Calculated properties

With r2SCAN on r2SCAN+rVV10 geometries, we obtain for a free-standing (011) film of 6 cation layers cut from polar orthorhombic (Pca21) Hf0.5Zr0.5O2 (polar axis c, Hf and Zr in alternate planes, with 3 H2O taken up on each face and 1 × (H⁺ taken off on the positive face and H⁺ added on the negative face) per 37 Å² cell) (remark: not checked against measurements) a surface energy σ (mean of both faces, relative to the crystal and free H2O at 0 K) of -0.16 J m⁻², a relative energy ΔE taking the bulk m-phase (P21/c) and isolated H2O at 0 K as zero of -7.8 meV per cation, an energy of the parent bulk crystal relative to the bulk monoclinic (P21/c) phase of 54.6 meV per cation and a ΔE per cell for H2O uptake by the bare film (ΔE < 0 is favorable) of -9.449 eV. With PBEsol on r2SCAN+rVV10 geometries, we obtain for a free-standing α-PbO2-type (Pbcn) GeO2(100) slab with 6 cation layers (indices based on a 4.3 × 5.3 × 4.8 Å unit cell, bare surfaces) (remark: not checked against measurements) a surface energy σ (mean of both faces) of 1.63 J m⁻², a relative energy E_rel (bulk P42/mnm rutile = 0) of 529.5 meV per cation, an excess energy of the underlying bulk polymorph over bulk rutile (P42/mnm) of 98.0 meV per cation and an absolute value of the vacuum-level discontinuity across the film of 0.01 eV. With r2SCAN on r2SCAN+rVV10 geometries, we obtain for a free-standing (001) film of 6 cation layers cut from tetragonal (P42/nmc) ZrO2 (indexed on a 3.6 × 3.6 × 5.2 Å cell, with 2 × (O replaced by 2 F) on each face per 26 Å² cell) (remark: not checked against measurements; it may have no barrier to the lower form; only metastable) a surface energy σ (mean of both faces, relative to the crystal and free HF and H2O at 0 K) of -1.00 J m⁻², an E_form referenced to monoclinic P21/c bulk and free molecular HF and H2O at 0 K of -190.4 meV per cation, a reaction energy relative to the bare film per O replaced by 2 F, consuming HF and releasing H2O (negative if favorable) of -1.927 eV and an absolute value of the vacuum-level discontinuity across the film of 0.03 eV. Calculations on a free-standing (100) film of 6 cation layers cut from polar orthorhombic (Pca21) HfO2 (polar axis c, with 2 HCl taken up on each face per 25 Å² cell) with one-shot HSE06 on r2SCAN+rVV10 orbitals and geometries (remark: not checked against measurements) yield a surface energy σ (mean of both faces, relative to the crystal and free HCl at 0 K) of 0.09 J m⁻², a relative energy ΔE taking the bulk m-phase (P21/c) and isolated HCl at 0 K as zero of 95.0 meV per cation, an energy of the parent bulk crystal relative to the bulk monoclinic (P21/c) phase of 71.9 meV per cation and a ΔE per adsorbed HCl with respect to the clean film (negative when adsorption is favored) of -1.138 eV. Calculations on the (553) cubic rhodium metal surface in Fm-3m (unreconstructed (111) vicinal) with GGA-PBEsol (remark: not checked against measurements) yield a surface energy σ of 2.70 J m⁻². With LDA on rescaled PBEsol geometries, we obtain for the (553) cubic titanium mononitride surface in Fm-3m (off-axis (111) (N termination), non-reconstructed, step termination of second-lowest PBEsol energy at midpoint μ, min. coordination 2 at N, nitrogen surplus of 0.33 atoms/period after accounting for bulk and terraces) (remark: not checked against measurements; may include a rearrangement that the flat terrace's cell can't make) a surface energy σ (chemical potentials midway between the pure elements' limits) of 5.24 J m⁻². Calculations on a free-standing α-PbO2-type (Pbcn) SnO2(100) slab with 6 cation layers (indices based on a 4.7 × 5.7 × 5.2 Å unit cell, bare surfaces) with PBEsol on r2SCAN+rVV10 geometries (remark: not checked against measurements) yield a surface energy σ (mean of both faces) of 1.72 J m⁻², a relative energy E_rel (bulk P42/mnm rutile = 0) of 578.7 meV per cation, an excess energy of the underlying bulk polymorph over bulk rutile (P42/mnm) of 42.4 meV per cation and an absolute value of the vacuum-level discontinuity across the film of 0.00 eV. Calculations on a free-standing (10-10) film of 4 cation layers cut from wurtzite (P63mc) ZnO (bare) with r2SCAN+rVV10 (remark: not checked against measurements) yield a surface energy σ (mean of both faces) of 1.29 J m⁻², a ΔE vs. bulk WZ (P63mc) of 337.8 meV per cation and an absolute value of the vacuum-level discontinuity across the film of 0.01 eV. Calculations on the (213) tetragonal niobium trialuminide surface in I4/mmm (outer planes as cut: Al/Al/Nb/Al at depths of 0.0/0.4/0.7/1.1 Å, axes: 3.8 × 3.8 × 8.6 Å) with optB88-vdW//rev-vdW-DF2 (remark: not checked against measurements) yield a surface energy σ (at mid-range chemical potentials) of 1.84 J m⁻². With optB88-vdW//rev-vdW-DF2, we obtain for the (100) cubic trimolybdenum silicide surface in Pm-3n (outer planes as cut: Mo2Si/Mo/Mo2Si/Mo at depths of 0.0/1.2/2.4/3.7 Å) (remark: not checked against measurements) a surface energy σ (at mid-range chemical potentials) of 2.42 J m⁻². With LDA on r2SCAN+rVV10 geometries, we obtain for free-standing wz-AlN(0001) (bulk space group P6_3mc, thickness of 2 cation layers) ((2×2) cell, F⁻(ads) on the + face, H⁺(ads) on the − face, 3 of each per 33 Å²) (remark: not checked against measurements) a surface energy σ (mean of both faces, relative to the crystal and free HF at 0 K) of -0.14 J m⁻² and an energy above the bulk hexagonal wurtzite phase (P63mc) plus free HF at 0 K of -71.2 meV per cation. Calculations on a free-standing (001)-oriented anatase TiO2 film (I41/amd, 6 cation layers thick) (2×2 supercell, 6 H2O adsorbed on each surface per 57 Å² cell) with r2SCAN+rVV10 (remark: this method missed its lab check) yield a surface energy σ (mean of both faces, relative to the crystal and free H2O at 0 K) of -0.50 J m⁻² and a ΔE per adsorbed H2O with respect to the clean film (negative when adsorption is favored) of -1.104 eV.